{"compound": "Al3 B1 Ga2 N6", "space_group": "P3m1, #156", "method": "HSE06", "computed smallest valence-to-conduction band gap at the same k-point [eV]": 4.022}
{"compound": "intermetallic MnFeCo", "space_group": "I4mm, #107", "system": "-1% uniaxial strain parallel to [100]", "method": "PBEsol", "remark": "doubtful", "c-axis length [angstrom]": 8.570}
{"compound": "Hf3 S2 Se8 V2", "space_group": "P3m1, #156", "method": "optB88-vdW", "magnetization M [μB/atom]": 0.1}
{"compound": "Sn7Ge3Si2", "space_group": "P3m1", "method": "HSEsol", "computed band gap [eV]": 0.2}
{"compound": "ordered Ba0.5Sr0.5ZrO3", "space_group": "Amm2, #38", "method": "PBE", "effective mass of electrons [m_0]": 0.50}
{"compound": "TiVO4 (titanium vanadium oxide)", "space_group": "P-42_1m, #113", "method": "PBE", "DOS near EF (about ±0.4 eV) [states/eV per atom]": 0.387, "spin polarisation of the electronic states near the Fermi level [%]": 86.12, "largest atomic spin magnetic moment [Bohr magnetons]": 0.738}
{"compound": "ordered Nb0.25Ta0.75Si", "space_group": "Pmmm, #47", "method": "PBE", "DOS near EF (about ±0.2 eV) [states/eV per atom]": 0.404}
{"compound": "B4 ZnO", "system": "+3.6% shear, axes [0001] and [11-20]", "method": "PBE", "strain energy per atom [meV per atom]": 1.855, "shear component of the stress tensor [GPa]": 1.327}
{"compound": "CdZn5O6 (cadmium zinc oxide)", "space_group": "Cm, #8", "system": "+1% uniaxial strain parallel to [100]", "method": "PBE", "longest O–neighbour distance in the first coordination sphere [angstrom]": 2.212, "mean lateral strain ε_lat [%]": -0.362}
{"compound": "Mn3 O6 Se1", "space_group": "R3, #146", "method": "PBE", "computed band gap [eV]": 0.5}
{"compound": "C1 Ge1 Sn2", "space_group": "R3m, #160", "system": "under uniaxial strain of +2% in the [1-100] direction, other dimensions fixed", "method": "optB88-vdW", "DOS near EF (about ±0.2 eV) [states/eV per atom]": 0.183, "mean Fermi velocity ⟨vF⟩ [10⁵ m/s]": 4.347}
{"compound": "intermetallic V12AlSn3", "space_group": "Pmmm, #47", "method": "r2SCAN", "mean atomic volume [Å³ per atom]": 15}
{"compound": "ZrPtSi4 (zirconium platinum silicide)", "space_group": "Amm2, #38", "method": "PBEsol", "a-axis lattice constant [angstrom]": 4.139, "b-axis length [angstrom]": 3.554, "c-axis length [angstrom]": 12.41, "crystal density [g/cm^3]": 7.252, "mean nearest-neighbour distance [angstrom]": 2.616}
{"compound": "CsCl-type CsBr", "space_group": "Pm-3m", "system": "at 4 GPa", "method": "HSE06@PBE", "computed smallest valence-to-conduction band gap at the same k-point [eV]": 5.779, "expt.": "CsBr (CsCl type, Pm-3m) at ambient pressure: band gap 7.3 eV (mostly low-temperature values)"}
{"compound": "BiTlSe2 (bismuth thallium selenide)", "space_group": "R-3m, #166", "method": "r2SCAN", "wavenumber of the lowest-lying optical phonon at the Brillouin zone centre (negative if imaginary) [cm-1]": 40.35}
{"compound": "Sr3Ti2ZrO9", "space_group": "P4/mmm", "method": "MACE-MPA-0 (machine-learned potential)", "wavenumber of the lowest-lying optical phonon at the Brillouin zone centre (negative if imaginary) [cm-1]": -212.5}